{"compound": "CaSO", "space_group": "Imm2, #44", "method": "r2SCAN+D3(BJ)-ATM", "average volume per atom [Å3/atom]": 17.9}
{"compound": "Ta2GaC", "space_group": "P63/mmc", "system": "at 15 GPa", "method": "r2SCAN+SOC", "average volume per atom [Å3/atom]": 13.3}